DFT results

formula  symmetry  case  functional  remark  result
FeCo<sub>3</sub>Rh<sub>4</sub>As<sub>8</sub>  Cm  -  r²SCAN  -  formation energy -0.30 eV per atom
MgVO<sub>3</sub>  Cmcm  substitutional Ge on the Mg site, site fraction 1/8  GGA-PBEsol  doubtful  computed widest gap near the Fermi level 0.913 eV
Ga2AlAs2Sb  Pm  neutral Sb-on-As antisite (site 3 of 4), 24-atom cell, from the pure elements  HSE  doubtful: it includes the strain energy of another functional's geometry  formation energy 0.59 eV
L21 TiCu<sub>2</sub>Al  -  -  PBEsol+SOC  -  density of states within about 0.4 eV of the Fermi level 0.461 states/eV per atom